Calculated properties

Calculations on TiN (100) surface, bare before adsorption, with 16.8 × 10¹⁴ Br atoms/cm² adsorbed (0.71 nm² surface cell) with r²SCAN+rVV10 (remark: a rebuilt layer, which a real surface needn't reach; from a provisional projection; the slab may be too thin) yield a mean ICOHP per Br-Ti bond, added Br with 2 Ti neighbors of -2.54 eV and a mean ICOBI per Br–Ti bond, added Br with 2 Ti neighbours of 0.50. With r²SCAN+rVV10, we obtain for the originally adsorbate-free (101) facet of anatase TiO₂ after an uptake of 0.9 HBr per nm² (1.16 nm² surface cell) (remark: from a provisional projection) a mean ICOHP per Br-Ti bond, added Br with 1 Ti neighbors of -3.50 eV and a mean ICOBI per Br–Ti bond, added Br with 1 Ti neighbours of 0.79.